[PBE] BeCd2HgTe4 in Pm, +1.5% biaxial strain parallel to (010): d_max from Hg to its first coordination shell = 2.897 Å, out-of-plane strain normal to (010) = -1.159 %